Computed values

1. InAl3O6 (Pna21), (120) surface: DFT-r2SCAN surface energy per unit area 1.69 J/m2
2. SnHg3F6 (No. 12): B3LYP atomic volume 21.6 Å3/atom
3. WO2F (C2/c): r2SCAN+U ΔE_f -2.28 eV atom⁻¹
4. BeB2S4 (No. 84): DFT-HSE06 calculated VBM–CBM gap 3.73 eV